{"compound": "stannite Cu2ZnGeS4", "space_group": "I-42m", "system": "+2.4% uniaxial strain along [001]", "method": "hybrid DFT (HSE06)", "a-axis length [Å]": 5.263, "lattice constant c [Å]": 10.99, "crystallographic density Dx [g/cc]": 4.291, "mean nearest-neighbour distance [Å]": 2.280, "shortest bond length from S to its first coordination sphere [Å]": 2.246, "maximum first-shell S–neighbour separation r_max [Å]": 2.366, "experiment": "unstrained Cu2ZnGeS4 (stannite, I-42m): a = 5.342, c = 10.513 Å (300 K), density = 4.354 g/cm³ (300 K, X-ray)"}
{"compound": "tetragonal VIr2Zn", "space_group": "P4/mmm", "system": "under biaxial strain of +2% in the (001) plane", "method": "OFR2", "volume [Å³ per atom]": 14}